DFT results

Q: What does PBEsol on HSE06 geometries give for the (O_{As} + V_{Ga}) complex in GaAs (charge 0, spin 1, about Cs symmetry, nucleus: As with 4 Ga at 2.45 to 2.47 Å, 4.09 Å from the atom with the most spin, mean of 2 alike) (remark: the isotropic part lacks core polarization; in a test radical the isotropic part was over 25% off the all-electron value)?
A: The isotropic part of the ⁷⁵As hyperfine interaction is 6.14 MHz and the ⁷⁵As anisotropic hyperfine constant b (A∥ = a + 2b) is 6.88 MHz.